Cs2ReO3Cl3 in Pnma / r2SCAN+rVV10 / dNN(Re–O): 1.72 Å / dNN(Re–Cl): 2.51 Å / dNN(Cs–O): 3.06 Å
BaGaPt in P2_13, no. 198 / DFT-r2SCAN / Vzz(Ba): -1.83 ×10²¹ V/m² / η of the EFG at Ba: 0.00 / Ba quadrupolar coupling magnitude: 10.4 MHz / highest pure quadrupole resonance frequency of barium: 5.22 MHz / Vzz(Ga): 12.1 ×10²¹ V/m² / η of the EFG at Ga: 0.00